DFT results

At the DFT (r2SCAN) level, galena (PbS) (Fm-3m, no. 225) (under biaxial strain of +3.6% in the (001) plane) shows a theoretical minimum vertical band gap of 0.854 eV. In the lab, unstrained PbS (rocksalt, Fm-3m) shows a smallest direct gap of 0.41 eV (300 K, direct).